First-principles data

With r2SCAN, we obtain for the bcc Mo(110) / D022 Al3Hf(112) junction (bottom layer first, 12 lower to 3 upper surface cells, strain at most 0.8%, close-packed rows parallel) (remark: an idealized interface) a net charge per unit area of the bottom Mo from Bader analysis of -4.2 e/nm² and a net Bader charge per unit area of the upper Al3Hf of 4.2 e/nm².
Calculations on the bcc Mo(110) / Ti-terminated C49 TiSi2(010) junction (bottom layer first, 9 lower to 5 upper surface cells, strain at most 1.5%, close-packed rows parallel) with r2SCAN (remark: an idealized interface) yield a net charge per unit area of the bottom Mo from Bader analysis of -0.5 e/nm² and a net Bader charge per unit area of the upper TiSi2 of 0.5 e/nm².
With r2SCAN, we obtain for the bcc Mo(110) / 4 atomic planes of fcc Ir(111) / bcc Mo(110) junction (stack listed bottom to top, 14:15:14 surface unit cells, maximum strain 1.5%, twist between close-packed rows of successive crystals 11° then 11°) (remark: an idealized interface) a net charge per unit area of the bottom Mo from Bader analysis of 4.9 e/nm², an areal Bader charge density of the Ir of -9.8 e/nm² and a net sheet charge density of the upper Mo (Bader partitioning) of 4.9 e/nm².
With r2SCAN, we obtain for the junction with 4 atomic layers of NaCl-type HfN(001) sandwiched between bcc Mo(110) electrodes (stack listed bottom to top, 7:5:7 surface unit cells, maximum strain 1.7%, twist between close-packed rows of successive crystals 9° then 9°) (remark: an idealized interface) a net charge per unit area of the bottom Mo from Bader analysis of -2.0 e/nm², a Bader charge transfer per unit area, HfN (positive when the HfN donates electrons) of 4.0 e/nm² and a net sheet charge density of the upper Mo (Bader partitioning) of -2.0 e/nm².
Calculations on the bcc Mo(110) / B20 RhSi(001) junction (listed from the bottom up, matched at 6:2 surface cells, strained by up to 2.5%, each crystal's close-packed rows turned from the last one's by 13°) with r2SCAN (remark: an idealized interface) yield a net charge per unit area of the bottom Mo from Bader analysis of 3.0 e/nm² and a net Bader charge per unit area of the upper RhSi of -3.0 e/nm².
Calculations on the bcc Mo(110) / W-terminated W5Si3-type W5Si3(110) junction (stack given from the bottom upwards, 18:4 matched surface cells, coherency strain up to 2.3%, azimuthal misorientation 7° between successive crystals' close-packed rows) with r2SCAN (remark: an idealized interface) yield a net charge per unit area of the bottom Mo from Bader analysis of 1.1 e/nm² and a net Bader charge per unit area of the upper W5Si3 of -1.1 e/nm².
Calculations on the bcc Mo(110) / D513 Ni2Al3(11-20) junction (stack given from the bottom upwards, 9:2 matched surface cells, coherency strain up to 1.9%, azimuthal misorientation 12° between successive crystals' close-packed rows) with r2SCAN (remark: an idealized interface) yield a net charge per unit area of the bottom Mo from Bader analysis of -1.1 e/nm² and a net Bader charge per unit area of the upper Ni2Al3 of 1.1 e/nm².